Relaxed structures from a DFT study of the gas-phase ligand exchange Ta(CH3)4Cl + Al(CH3)3 → Ta(CH3)5 + Al(CH3)2Cl

They can include metastable forms and fragments. Learned potentials proposed many of the starting structures.

A free molecule (5 C, 15 H and 1 Ta atoms, singlet), relaxed in ωB97X-D3(BJ):
21
pbc="F F F"
Ta -0.218 0.006 -0.058
C 0.782 -1.734 -0.896
H 0.208 -2.635 -0.612
H 1.814 -1.868 -0.533
H 0.81 -1.683 -1.998
C 1.051 1.044 -1.487
H 0.839 2.126 -1.5
H 0.829 0.642 -2.493
H 2.13 0.908 -1.306
C 0.076 -1.095 1.793
H -0.564 -0.648 2.576
H 1.115 -1.075 2.161
H -0.223 -2.151 1.673
C -2.285 0.102 -0.619
H -2.549 -0.711 -1.32
H -2.943 0.012 0.265
H -2.514 1.063 -1.115
C 0.346 1.685 1.203
H 1.426 1.739 1.416
H -0.191 1.655 2.167
H 0.062 2.619 0.685

The products' complex (1 Al, 7 C, 1 Cl, 21 H and 1 Ta atoms, singlet), relaxed in ωB97X-D3(BJ):
31
pbc="F F F"
Ta -1.047 0.048 0.399
C -1.214 -1.637 -0.978
H -0.451 -1.641 -1.77
H -2.192 -1.443 -1.461
H -1.254 -2.637 -0.523
C -0.179 0.583 2.293
H 0.285 -0.168 2.947
H -0.985 1.097 2.846
H 0.586 1.344 2.039
C -2.564 1.593 0.251
H -2.123 2.6 0.173
H -3.183 1.437 -0.651
H -3.23 1.57 1.128
C -2.497 -1.126 1.479
H -2.882 -0.581 2.355
H -3.348 -1.431 0.85
H -1.997 -2.043 1.839
Cl -0.295 1.362 -1.647
Al 1.703 0.42 -1.12
C 2.785 1.834 -0.312
H 3.729 1.436 0.099
H 3.057 2.603 -1.055
H 2.264 2.35 0.512
C 2.286 -0.546 -2.715
H 2.468 0.151 -3.552
H 3.232 -1.087 -2.538
H 1.547 -1.286 -3.066
C 1.247 -0.933 0.386
H 0.53 -1.588 0.909
H 1.969 -0.612 1.153
H 1.751 -1.668 -0.271
